crystal & space group & system & theory & Seebeck coefficient at 900 K and an electron concentration of 10¹⁹ cm⁻³ (scattering rate proportional to the DOS) [μV/K] & Seebeck coefficient α at n_h = 10¹⁹ cm⁻³ and T = 900 K with relaxation time τ ∝ 1/DOS [μV/K] \\
\hline
SiC & R-3m & temperature: 900, bands: hse06, doping: 19 & Boltzmann transport with scattering in proportion to the density of states (r2SCAN's bands fitted to HSE06's, with spin-orbit coupling) & -475 & 324 \\
copper tantalum niobium telluride (Cu6TaNbTe8) & F-43m & temperature: 900, bands: hse06, doping: 19 & Boltzmann transport with scattering in proportion to the density of states (r2SCAN's bands fitted to HSE06's, with spin-orbit coupling) & -478 & 349 \\
Mg6As3P & P-3m1 & temperature: 900, bands: hse06, doping: 19 & Boltzmann transport with scattering in proportion to the density of states (r2SCAN's bands fitted to HSE06's, with spin-orbit coupling) & -369 & 306 \\
Pt2SnSiSe2 & R3 & temperature: 900, bands: hse06, doping: 19 & Boltzmann transport with scattering in proportion to the density of states (r2SCAN's bands fitted to HSE06's, with spin-orbit coupling) & -508 & 405 \\
Ag2AuGe2Si3P6 & I-42m & temperature: 900, bands: hse06, doping: 19 & Boltzmann transport with scattering in proportion to the density of states (r2SCAN's bands fitted to HSE06's, with spin-orbit coupling) & -297 & 325 \\
Ag2MgGeTe4 & I-42m & temperature: 900, bands: hse06, doping: 19 & Boltzmann transport with scattering in proportion to the density of states (r2SCAN's bands fitted to HSE06's, with spin-orbit coupling) & -172 & 252 \\
Sr3SnI2 & C2/m & temperature: 900, bands: hse06, doping: 19 & Boltzmann transport with scattering in proportion to the density of states (r2SCAN's bands fitted to HSE06's, with spin-orbit coupling) & -365 & 20 \\
KBaSb & F-43m & temperature: 900, bands: hse06, doping: 19 & Boltzmann transport with scattering in proportion to the density of states (r2SCAN's bands fitted to HSE06's, without spin-orbit coupling) & -291 & 646 \\
magnesium bismuth antimonide (Mg3BiSb5) & I212121 & temperature: 900, bands: hse06, doping: 19 & Boltzmann transport with scattering in proportion to the density of states (r2SCAN's bands fitted to HSE06's, with spin-orbit coupling) & -384 & 416 \\